triclinic Cu1 F2 O6 S2 (P-1) / r²SCAN+rVV10 and HSE06 / highest polar longitudinal frequency 1371 cm-1